[r²SCAN] monoclinic BiPd6Te3 (C2/m): magnetization M = 0.00 μ_B/atom
[r²SCAN] cubic Mg3ZnS4 (P-43m): magnetization M = 0.00 μ_B/atom